DFT results

According to r2SCAN meta-GGA, monoclinic Mo₂Be₃B₂ (space group C2/m) has a Bader volume averaged over Mo sites of 16.5 Å^3, a Bader volume averaged over Be sites of 2.9 Å^3 and a Bader volume averaged over B sites of 11.8 Å^3.